* Co12Ni3Pd in P-6m2: PBEsol+DMFT largest lasting moment of a d shell in the paramagnet 0.824 μB, largest instantaneous moment of a d shell 1.630 μB, mass enhancement of the quasiparticles 2.175